fluorinated monoclinic ZrO2(-111), with 18.0 F per nm², band of the Zr-F stretch of F bonded to two Zr (mixed with the antisymmetric Zr-F stretch of F bonded to three Zr; the higher in wavenumber of 2 such; 8 modes per cell), 1.3 nm² cell by r²SCAN+rVV10 -> average length of the stretching bonds 2.029 Å, longitudinal Cartesian force constant between the bonded atoms 11.1 eV/Å²